[r2SCAN+DMFT at 600 K with a fixed double counting] hexagonal TaCo3Ru4 (P-6m2), double counting: fixed, bands: r2scan, kelvin: 600: proportion of states on the magnetic ions at the poorer edge of the DMFT band gap, defined as 0 if the gap is absent or set by a broad band = 0.00 %
[PBEsol+DMFT at 600 K with a fixed double counting] tetragonal NiPd5In2 (P4/nmm): proportion of states on the magnetic ions at the poorer edge of the DMFT band gap, defined as 0 if the gap is absent or set by a broad band = 0.00 %